Computed values

InSiTe3, freestanding sheet, in-plane strain: -1.5%, biaxial by HSE06 hybrid DFT → calculated Eg 1.48 eV
Mn3Fe9NiPd2 (space group No. 8), cell parameters taken from Mn3Fe9Co2Ni by HSE06 hybrid DFT → calculated Eg 0.00 eV
LaAsO3 (space group R3m) by r2SCAN+D3(BJ) (remark: doubtful: it relaxed to a cell whose proportions differ from the given one's by over 8%) → calculated Eg 4.44 eV
Y4InGaN2 (space group P-6m2) by r2SCAN+SOC → calculated Eg 0.00 eV